formula & symmetry & system & method & calculated widest gap near the Fermi level [eV] & calculated gap between filled and empty levels [eV] \\
\hline
CuSr$_{2}$O$_{2}$Cl & R$\bar{3}$m & V$_{O}^{0}$, 24-atom cell & N12-SX & 2.253 & 2.253 \\
Pb$_{3}$SnTe$_{4}$ (lead tin telluride) & Cmmm & As$_{Te}$ (next to 4 Pb and 2 Sn), 1 in 16 & HSE06 & 0.576 & 0.000 \\